First-principles data

| formula | space group | case | theory | result |
|---|---|---|---|---|
| CdSe | P3121, #152 | - | WC | density of states within about 0.2 eV of the Fermi level 0.013 states/eV per atom |
| Ti3Ru | Fm-3m | at 7.5 GPa | BEEF-vdW | density of states within about 0.2 eV of the Fermi level 1.506 states/eV per atom; mean Fermi velocity 3.041 10⁵ m/s; spin polarisation near the Fermi level -12.18 %; largest spin moment on one atom 0.802 μB |
| Al3CuCo3 | R3m, #160 | - | HSEsol | density of states within about 0.2 eV of the Fermi level 0.341 states/eV per atom; spin polarisation near the Fermi level -33.86 %; largest spin moment on one atom 2.099 μB |
| Hg4CdMgP4 | C2/m, #12 | - | GGA-PBEsol | density of states within about 0.2 eV of the Fermi level 0.245 states/eV per atom |
| Co4PtCu | Pmm2 | - | BEEF-vdW | density of states within about 0.2 eV of the Fermi level 1.008 states/eV per atom; spin polarisation near the Fermi level -67.52 %; largest spin moment on one atom 1.810 μB |
| Pd4Cu3Sn2 | C2/m | +2% biaxial strain in the (100) plane, other dimensions held | BLYP | density of states within about 0.2 eV of the Fermi level 0.295 states/eV per atom |
| Sc3FeN | Pm-3m | - | GGA-PBEsol | density of states within about 0.2 eV of the Fermi level 0.977 states/eV per atom; spin polarisation near the Fermi level -25.60 %; shear modulus (Hill average) 64.84 GPa; Young's modulus (Hill average) 162.8 GPa; elastic constant C11 190.9 GPa; elastic constant C12 70.87 GPa |
| ordered Sn0.75Ge0.25 | I-42d, #122 | fixed Sn3Pb cell | HSE12+SOC | density of states within about 0.2 eV of the Fermi level 0.462 states/eV per atom |
| InBPAs | R3m | - | r2SCAN+D3(BJ) | density of states within about 0.2 eV of the Fermi level 0.237 states/eV per atom; mean Fermi velocity 7.838 10⁵ m/s |
| Mo4HfSiN2 | P-6m2 | - | GGA-PBEsol | density of states within about 0.2 eV of the Fermi level 0.761 states/eV per atom; shear modulus (Hill average) 32.29 GPa; Young's modulus (Hill average) 92.27 GPa; elastic constant C11 242.6 GPa; elastic constant C12 193.7 GPa; elastic constant C13 184.2 GPa |
| Cu2AuLa | Amm2, #38 | - | HLE17 | density of states within about 0.2 eV of the Fermi level 0.742 states/eV per atom |
| Tl3Co2Mn | P4/mmm, #123 | - | r²SCAN | density of states within about 0.2 eV of the Fermi level 0.807 states/eV per atom; spin polarisation near the Fermi level -54.53 %; largest spin moment on one atom 4.180 μB |